Calculations on N(CH₃)₃ adsorbed on Al/Ru-terminated RuAl(110) (in-plane cell area 1.01 nm²) with RPBE//rev-vdW-DF2 (remark: not checked against measurements; at best metastable in rev-vdW-DF2) yield a coverage-averaged adsorption energy at 3.0/nm², per adsorbate, negative when stable of 0.42 eV and a coverage-averaged adsorption energy at 3.9/nm², per adsorbate, negative when stable of 0.86 eV.